DFT results

Calculations on a (10-10) film of YbZnPb (approx. thickness 8 Å, Cd instead of the outermost Zn) with TM (remark: doubtful) yield a density of states within about 0.2 eV of the Fermi level of 0.573 states/eV per atom.

With HSE03, we obtain for NbW3Se5Te3 (space group Cm, No. 8) a density of states within about 0.4 eV of the Fermi level of 0.353 states/eV per atom.